formula & space group & system & theory & result \\
\hline
AuCu4 & C2/m, #12 & neutral Va_Cu defect, 30-atom cell & vdW-DF-cx & N(E) within ~0.4 eV of EF 0.285 states/eV per atom \\
Rh2NiInC & P4/mmm, #123 & - & PBEsol & N(E) within ~0.4 eV of EF 0.585 states/eV per atom \\
Y2Pt3CuGe4 & P-4m2, #115 & neutral Y_Pt defect (5-fold site), 30-atom cell & HSE06 & N(E) within ~0.4 eV of EF 0.303 states/eV per atom \\
Mg4Pt5Sn6 & Cm, #8 & neutral Va_Mg defect (site 4 of 4), 45-atom cell & r2SCAN & N(E) within ~0.4 eV of EF 0.396 states/eV per atom \\
MgAlB4 & P6/mmm, #191 & Ag_Mg defect, 1 in 4 & r2SCAN & N(E) within ~0.4 eV of EF 0.128 states/eV per atom \\
Al5In3 & Amm2 & - & HSE06 & N(E) within ~0.4 eV of EF 0.390 states/eV per atom \\
HfVS4 & P-3m1, #164 & neutral vanadium on the Hf site, 36-atom cell & rVV10 & N(E) within ~0.4 eV of EF 0.528 states/eV per atom; degree of spin polarisation around EF 83.16 %; net magnetic moment of the simulation cell (spin only) 7.179 μ_B; maximum spin magnetic moment on a single atom 1.129 μ_B \\
Pt3Al & P4/mbm & Si substituting for Pt (site 3 of 3), 1 in 24 & PBEsol & N(E) within ~0.4 eV of EF 0.406 states/eV per atom \\
Pd3Au7 & C2/m, #12 & neutral Va_Pd defect (next to 10 Au and 2 Pd), 30-atom cell & r2SCAN+SOC & N(E) within ~0.4 eV of EF 0.360 states/eV per atom \\
Pd25Ge9 & P-3, #147 & - & PBEsol & N(E) within ~0.4 eV of EF 0.437 states/eV per atom \\
TaNb2ReS8 & Imm2, #44 & neutral Va_S defect (site 2 of 4), 24-atom cell & r2SCAN & N(E) within ~0.4 eV of EF 0.238 states/eV per atom \\
V3S4 & P6_3/m, #176 & B_S defect (6-fold site), 1 in 16 & N12 & N(E) within ~0.4 eV of EF 0.625 states/eV per atom \\
Ta2WTiC4 & Cmmm & - & r2SCAN & N(E) within ~0.4 eV of EF 0.318 states/eV per atom \\
Ti3CN2 & P4/nmm, #129 & - & PBEsol & N(E) within ~0.4 eV of EF 0.339 states/eV per atom; G_Hill 205.2 GPa; polycrystalline Young's modulus (Hill) 498.1 GPa; stiffness matrix element C11 548.5 GPa; stiffness matrix element C12 189.4 GPa; stiffness matrix element C13 131.6 GPa \\
SrZn3Ga & I4mm & neutral Sr vacancy, 25-atom cell & PBEsol & N(E) within ~0.4 eV of EF 0.443 states/eV per atom \\
ZrAuIn & P6_3mc, #186 & Hf_Zr defect, 1 in 12 & PBEsol & N(E) within ~0.4 eV of EF 0.400 states/eV per atom \\